Computed values

- gallium zinc oxide (amorphous, 5 Ga per 1 Zn), Ga atom (neighbours O at 1.92, 1.94, 1.96, 2.01 and 2.02 Å; nearest metal Ga at 3.00 Å; 3.81 Å from the defect) at an O vacancy (charge +1; the missing O was bonded to 2 Ga and 1 Zn; nearest metals Ga at 1.6 Å, Ga at 1.7 Å, Zn at 2.2 Å, Ga at 2.9 Å and Ga at 3.2 Å): LAK on r2SCAN geometries (remark: not checked against measurements; a learned potential made the glass; the isotropic part lacks core polarization; this form is never the stable one in HSE06) isotropic ⁶⁹Ga hyperfine coupling 63.0 MHz, principal ⁶⁹Ga hyperfine value (smallest in size) 59.9 MHz, principal ⁶⁹Ga hyperfine value (middle in size) 60.7 MHz, principal ⁶⁹Ga hyperfine value (largest in size) 68.5 MHz